Task: estimate the DD-PBE0 on HSE06 geometries result for an interstitial ruthenium atom in diamond cubic Si [Fd-3m] (charge +1, spin 1/2, about D2d symmetry, nucleus: Si with 4 Si at 2.35 Å, 5.95 Å from the atom with the most spin, mean of 4 alike).
Answer: Voronoi atomic spin population ρ 0.006 electrons

Q: What does rev-vdW-DF2 give for the reaction AlH(CH3)2Br* + TiBr3* → Al(CH3)2Br* + TiHBr3* on Al-terminated γ-TiAl(110) (remark: this method missed its lab check; a bond is so stretched that an adsorbate may be little more than its pieces; close to its periodic image, so may depend on the cell's size; the barrier may be far too high, as the path may not begin at the reactant's lowest pose; only an estimate, as no saddle converged)?
A: The E$_{act}$ vs. separately adsorbed reactants is 0.45 eV.

Task: estimate the scalar-relativistic MP2 result for a two-atom system of uncharged V and Ag in free space (lowest potential curve found, separated-atom asymptote set to zero) (remark: not checked against measurements).
Answer: interaction energy ΔE$_{int}$ at 0.7 Å 560.0 eV, interaction energy ΔE$_{int}$ at 0.8 Å 325.8 eV, interaction energy ΔE$_{int}$ at 0.9 Å 198.1 eV, interaction energy ΔE$_{int}$ at 1 Å 124.0 eV, interaction energy ΔE$_{int}$ at 1.1 Å 78.73 eV and interaction energy ΔE$_{int}$ at 1.2 Å 50.34 eV

Q: What does scalar-relativistic CCSD(T) give for a two-atom system of uncharged Kr and Au in free space (lowest potential curve found, separated-atom asymptote set to zero) (remark: not checked against measurements)?
A: The interaction energy ΔE$_{int}$ at 1.8 Å is 7.687 eV, the interaction energy ΔE$_{int}$ at 2 Å is 3.256 eV, the interaction energy ΔE$_{int}$ at 2.2 Å is 1.396 eV, the interaction energy ΔE$_{int}$ at 2.4 Å is 0.621 eV, the interaction energy ΔE$_{int}$ at 2.6 Å is 0.285 eV and the interaction energy ΔE$_{int}$ at 2.8 Å is 0.125 eV.

Q: What does transition-state theory on rev-vdW-DF2//r²SCAN+rVV10 give for the reaction Ru(tmm)(CO)3 → Ru(tmm)(CO)2* + CO* (Ru(tmm)(CO)3 = tricarbonyl(trimethylenemethane)ruthenium) at a full inhibitor layer of ethanol (bound by EtOH → C2H5O* + ½ H2; 4.2 per nm²) on clean Pt(111) surface (supercell area 1.67 nm², p$_{gas}$ = 10 Pa) (remark: not checked against measurements; from a constrained structure, not a true saddle; the reference layer relaxed to a lower form; the top may be a constrained point on the way into the layer; with estimated vibrations)?
A: The common logarithm of the forward reaction rate coefficient (per second, from the adsorbed state) at 250 °C is -9.9.

Task: estimate the LDA on r²SCAN+rVV10 geometries result for a vacuum-separated ZrO$_{2}$ (110) slab containing 8 cation layers and constructed from the monoclinic structure (space group P21/c) (biaxially strained by +1.5%, no adsorbates) (remark: not checked against measurements).
Answer: surface energy per unit area (mean of both faces, relative to the equally strained crystal) 1.52 J m⁻², energy relative to the unstrained bulk monoclinic (P21/c) phase 506.0 meV per cation, E$_{rel}$ of the parent bulk at equal strain (ref. unstrained bulk m-phase, P21/c) 35.2 meV per cation and magnitude of the vacuum-level step across the film 0.00 eV

Task: estimate the r²SCAN-D4//ωB97X-D3(BJ) result for the gas-phase dissociative electron attachment e⁻ + AlCl(NHtBu) → AlCl + NHtBu⁻ (remark: not checked against measurements).
Answer: thermodynamic energy threshold E$_{thr}$ at 0 K 1.75 eV

Task: estimate the ωB97M-V/SMD//B3LYP-D4 with 12 explicit outer waters result for [Al(H$_{2}$O)$_{6}$]3+ + C$_{5}$H$_{7}$O$_{2}$- = [Al(C$_{5}$H$_{7}$O$_{2}$)(H$_{2}$O)$_{4}$]2+ + 2 H$_{2}$O (aqueous) (ligand, in any protonation state: acetylacetonate) (remark: this method missed its lab check; the method's mean absolute error on like measurements is 1.8 log units).
Answer: log stability constant (log₁₀ K) at 25 °C 14.0 and standard-state reaction Gibbs free energy (25 °C) -80.0 kJ mol⁻¹